Simulation summary

r2SCAN on HSE06 geometries gives Mg on Al's site in theta-Al2O3 [C2/m] (charge +1, spin 1, on the Al site with 6 O at a mean 1.93 Å, about Cs symmetry, nucleus: O with 3 Al at 1.77 to 1.90 Å, 3.06 Å from the atom with the most spin) a ¹⁷O quadrupolar coupling constant C_Q of 1.92 MHz and a Voronoi spin population of the atom of 0.048 electrons.